DFT results

tetragonal AlCa2Ge3Zn4 in #115, neutral Ge vacancy defect (4-fold site), supercell size: 40 atoms by r2SCAN → mean outward shift of the defect site's first shell of neighbours -0.061 Å, largest shift of a host atom 0.099 Å